Simulation summary

Li$_{3}$AgMoO$_{5}$ [Cc] by HSE06 hybrid DFT => theoretical band gap 3.2 eV
TlIn3I2Br2 [P21/m] by r²SCAN+rVV10 => mean electron effective mass 0.25 m_e
ScRh$_{2}$Be$_{3}$ [P6/mmm] by r2SCAN meta-GGA => volume 13 Å³/atom
KIO$_{3}$ [R3c] by r2SCAN meta-GGA => hydrostatic piezoelectric coefficient 47.5 pC/N, largest piezoelectric shear coefficient 66.4 pC/N, largest coupling of a shear thickness vibration 20.3 %
CaUF$_{6}$ [Amm2] by r²SCAN+U => density 6.49 g/cm³
Re2Si [Pnma] by a learned potential, on a structure that the potential relaxed and DFT didn't => volume by a learned potential, on a structure that it relaxed and DFT didn't 13.72 Å³ per atom, formation energy by a learned potential, on a structure that it relaxed and DFT didn't -0.202 eV per atom, energy above rivals by a learned potential, on a structure that it relaxed and DFT didn't 25 meV per atom
hexagonal Ni$_{2}$In [P6$_{3}$/mmc] by r2SCAN meta-GGA => net magnetic moment 0.0 μB/atom
SnGeSe$_{2}$ [Pmc2$_{1}$] by r²SCAN+rVV10 => mean electron effective mass 0.35 m_e